{"formula": "wurtzite GaN", "case": "molybdenum interstitial defect, charge +2, spin 1, about Cs symmetry, nucleus: Ga with 4 N at 1.93 to 1.96 Å, 3.88 Å from the atom with the most spin", "xc": "PBEsol on HSE06 geometries", "quadrupole coupling eQVzz/h of ⁶⁹Ga [MHz]": 5.13, "net spin on the atom (in its Voronoi cell) [electrons]": 0.017}